Simulation summary

Crystal; Symmetry; Case; Method; Remark; Result
Mn(AsF6)2; #2; -; r2SCAN+U+rVV10; -; E_f -2.44 eV/atom
BiCuF6; C2/m; -; r2SCAN+rVV10; -; total magnetic moment per atom 0.00 μ_B/atom
SrLaMgTaO6(010) slab; #7; outermost layer O, subsurface O and La; r2SCAN; -; calculated band gap at the surface 3.75 eV
Sr2HfGeO6; P4/mmm; (100) surface, ending in HfGeO4 over Sr2O2, from the bulk band edges; HSE06; -; conduction band minimum below the vacuum level 3.09 eV
BaCaAs2(10-11) slab; #187; outermost layer half a layer of As, subsurface Ca and, on the other side, outermost layer half a layer of As, subsurface Ba; r2SCAN+rVV10; -; "averaged surface energy E_surf 0.85 J/m2; isotropic part of the mean tensile surface stress 0.0 N/m"
CaPdP2O7; Imma; (001) surface, ending in half a plane of Pd over 2 O; r2SCAN; -; surface energy σ 0.66 J/m2
V2CAs; P63/mmc; (0001) surface, ending in half a plane of As over V; r2SCAN; -; Δz of surface As (positive away from the slab center) 0.03 Å
SrMn(SeO4)2(10-14) slab; #148; outermost layer O, subsurface O and O; r2SCAN+U; -; "occupied surface-state energy relative to the VBM 0.22 eV; scalar surface stress ½ Tr f (positive if tensile) 0.0 N/m"
BaIn2O4; #14; neutral vacant O site, site 4e at 0.28 0.2 0.82, O-rich; r2SCAN; -; formation enthalpy 3.64 eV
rock-salt RbF(110) slab; -; outermost layer half a layer of RbF, subsurface RbF; r2SCAN; -; "Δz of surface Rb (positive away from the slab center) -0.10 Å; Δz of surface F (positive away from the slab center) -0.17 Å"
epsilon-In2S3; -; Zr at the In position; HSE06; further charges may be stable; "donor level (+/0) above Ev 1.39 eV; donor level (+/0) below Ec 0.00 eV"
C-type Y2O3; -; complex formed by Ca at the Y position and a vacant Y site; HSE06; -; defect magnetic moment μ in the q = -3 state 1 μB
SnF4; #139; Sb at the Sn position; HSE06; -; "donor level (+/0) above Ev 4.61 eV; donor level (+/0) below Ec 1.06 eV; acceptor level (0/-) above Ev 4.91 eV; acceptor level (0/-) below Ec 0.77 eV"
wurtzite GaN; P63mc; C on N's site next to Ca on Ga's site; HSE06; C_N–Ca_Ga(+4) may not be converged; defect magnetic moment μ in the q = +4 state 0 μB
LiBa2ReN4; P21/m; (100) surface, ending in 2 N over Ba, from the bulk band edges; HSE06; -; conduction band minimum below the vacuum level 2.09 eV
Cd2ZnTe3; #9; N at the Te position, site 4a at 0.12 0.43 0.36, in the growth that favours it most; r2SCAN+rVV10 with HSE06 band edges; -; defect formation energy at mid-gap 2.39 eV
Pr2(HPO3)3·H2O; #14; Pr self-interstitial; r2SCAN with HSE06 band edges; -; number of unpaired non-4f electrons (q = -3) 0.00
CaCu5Al7; Imm2; (011) surface, ending in CuAl over 2 Al; r2SCAN; -; WF 4.29 eV
anti-ThCr2Si2-type Gd2BiO2(101) slab; -; outermost layer Gd, subsurface O; r2SCAN; -; Gd magnetic moment (topmost sites, within atomic spheres) 6.78 μB
cubic perovskite SrCoO3; Pm-3m; (210) surface, ending in half a plane of SrO over CoO2; r2SCAN; -; "Δz of surface Sr (positive away from the slab center) -0.23 Å; Δz of surface O (positive away from the slab center) -0.20 Å"
BaNbVO6(10-10) slab; #143; outermost layer half a layer of BaO2, subsurface Nb and, on the other side, outermost layer half a layer of BaO2, subsurface V; r2SCAN; -; "averaged surface energy E_surf 0.59 J/m2; empty surface state depth below EC 0.24 eV; isotropic part of the mean tensile surface stress -0.6 N/m"
SrSnO3; Imma; Sr vacancy; r2SCAN with HSE06 band edges; The perfect crystal gains by a distortion that a defect or a carrier set off in another calculation, so it is probably unstable at 0 K, and these numbers are for the undistorted form; "double acceptor level (-/2-) above Ev 1.22 eV; double acceptor level (-/2-) below Ec 2.25 eV"
SrCaNF; R3m; C on N's site; r2SCAN with HSE06 band edges; further charges may be stable; "zero-phonon transition energy for hole capture by the q = -1 defect 2.01 eV; Franck-Condon shift dFC for capture of a hole by a center of charge -1 0.90 eV; ⟨ħω⟩ (h⁺ capture, initial q = -1) 29 meV; lower bound to the Huang-Rhys S factor for hole capture at a centre in charge state -1 31.3; ΔEb (classical, nonradiative hole capture, q = -1) 0.35 eV; luminescence peak if a centre of charge -1 captures a hole radiatively 1.12 eV"
Cu2CdSiSe3S; Cm; N on Se's site, site 4b at 0.13 0.22 0.75; r2SCAN with HSE06 band edges; further charges may be stable; "unpaired electron number in the q = 0 state 1; unpaired electron number in the q = -1 state 0.00"
InSbO4; #14; Sb-on-In antisite defect, in the growth that favours it most; r2SCAN with HSE06 band edges; further charges may be stable; defect formation energy at mid-gap -2.07 eV
Bi3FeO6; #36; -; r2SCAN+U; -; "calculated minimum direct energy gap 2.55 eV; calculated E_gap with SO coupling 2.13 eV"
SnGe2Si; I-42d; (001) surface, ending in 2 Ge over SnSi, from the bulk band edges; HSE06; -; IP 4.72 eV
InGaZnO4; #10; complex formed by Sn at the In position and a vacant Ga site, an ordered alloy; HSE06; "Sn_In–v_Ga(+3) can rearrange into a lower defect; the host may rearrange around Sn_In–v_Ga(+3); the host may rearrange around v_Ga(0); v_Ga can rearrange into a lower defect"; binding energy Eb (energy cost of separating the pair) for (Sn_{In}–Va_{Ga})••• formed from Sn_{In}• + Va_{Ga}× + 2 h⁺ 0.82 eV
InGa2As3(010) slab; #9; outermost layer InGaAs, subsurface As; r2SCAN+rVV10; -; scalar surface stress ½ Tr f (positive if tensile) 0.5 N/m
In3GaSb4; #215; neutral vacant Ga site, Ga-rich; r2SCAN+rVV10; -; formation enthalpy 2.14 eV
In4AsP3; #38; neutral vacant In site, site 4e at 0.5 0.25 0.24, In-rich; r2SCAN+rVV10; ends as As on In's site beside a vacancy of As; "formation energy before relaxation 4.74 eV; change in net magnetisation 0.9 μB"
V2SiO4; Pnma; (100) surface, ending in V over 2 O, from the bulk band edges; r2SCAN+U; -; IP 3.11 eV